{"formula": "Be0.6Hf0.4O1.4/4H-SiC heterojunction", "xc": "r2SCAN with hybrid band edges", "remark": "a learned potential made the glass", "band offset VBM(4H-SiC) − VBM(Be0.6Hf0.4O1.4) [eV]": 2.42}
{"formula": "largely disordered AgAl on amorphous Al2O3 with 4.5 O/nm² between them", "xc": "r2SCAN with HSE06 band edges", "remark": "a learned potential made the glass; doubtful", "hole barrier height [eV]": 4.483}